crystal & space group & system & theory & remark & highest saddle-point energy relative to the substitutional solute [eV] \\
\hline
Hf & P63/mmc & Rh migration by the interstitial mechanism & RPBE on r²SCAN geometries & the same calculation in r2SCAN missed its lab check & 1.80 \\